Cs2BaSiO4 in No. 12, (11-1) face; DFT (LDA); ionization energy 3.70 eV
Mg9Zn2As4Te5 in No. 166, (01-18) face; r2SCAN+rVV10; ionization energy 5.10 eV
pyrochlore Tb2Ge2O7, (211) face; DFT-r2SCAN (remark: 4f levels left out); ionization energy 6.01 eV
ZnAlSbTe in No. 29, (010) face; r2SCAN+rVV10; ionization energy 5.07 eV
TlTiSbO6 in No. 149, (0001) face; DFT-r2SCAN; ionization energy 7.56 eV
CsAuGa2S4 in P2/m, (001) surface; r2SCAN+rVV10; ionization energy 4.66 eV
LuHfTaN4 in Pnma, (001) surface; DFT-r2SCAN; ionization energy 5.21 eV
CoAlO3 in No. 12, (20-1) face, without spin polarization; DFT-r2SCAN; ionization energy 6.45 eV